Crystal; Symmetry; System; Functional; Remark; Energy relative to the P21/m ordering [meV/atom]
ordered Hf0.25Ti0.75Si; Pm; ordered, space group Pm, 30% unlike pairs; PET-OMAD-S (machine-learned potential); -; -3.664
ordered PtS0.5Se1.5; Pm; -; r²SCAN+rVV10; doubtful: it includes the strain energy of another functional's geometry; 2.030
Zr2TiN3 (zirconium titanium nitride); C2/m; -; PET-MAD-S 1.6 (machine-learned potential); -; -5.068
BiSbSeTe2; Cm; -; PBE+D3; -; 1.210
Ta3VC4 (tantalum vanadium carbide); Cmmm; -; LDA (VWN); doubtful: it includes the strain energy of another functional's geometry; 0.776